Calculated properties

Within LAK on r²SCAN geometries, an O atom (bonded to 1 Ga and 2 Zn; to 1 Ga and 3 Zn without the defect; 2.71 Å from the defect) at an O vacancy holding one H (charge +1; as H on metal; the missing O was bonded to 1 Ga and 2 Zn; nearest metals Ga at 1.9 Å, Zn at 2.0 Å, Zn at 2.8 Å, Zn at 3.0 Å and Zn at 3.3 Å) in amorphous In-Ga-Zn-O (In:Ga:Zn = 2:1:1) (remark: such values missed their lab check; a learned potential made the glass) is found to have a ¹⁷O quadrupolar coupling constant C_Q of 5.19 MHz.